Computed values

Task: estimate the LDA result for a (100) superlattice of rutile TiO2 and GeO2 (7 and 1 cation planes in turn, stress-free) (remark: not checked against measurements).
Answer: total energy minus that of 0.875 rutile TiO₂ and 0.125 rutile GeO₂ combined 2.2 meV per formula unit